Computed values

Nb2MoGe2Si4 (C2) (at 6 GPa) was studied in GGA-PBEsol, where its average DOS within approximately ±0.2 eV of the Fermi level equals 0.347 states/eV per atom.
Within GGA-PBEsol, HfMn2As2 (I4/mmm) is found to have an average DOS within approximately ±0.2 eV of the Fermi level of 0.815 states/eV per atom, a Voigt–Reuss–Hill shear modulus of 59.03 GPa, a Young's modulus (Voigt–Reuss–Hill average) of 159.9 GPa, a C11 of 258.3 GPa, a C12 of 133.4 GPa and a C13 of 144.4 GPa.